Simulation summary

RhPt3 in R-3m, no. 166, (11-20) surface plane, 6.9 Å film by r²SCAN => specific surface energy 2.15 J m⁻²